CaPdIn3 (I4mm) by r2SCAN meta-GGA → ΔH_f -0.53 eV/atom
CsMn3O6 (C2/m) by r²SCAN+U → ΔH_f -1.97 eV/atom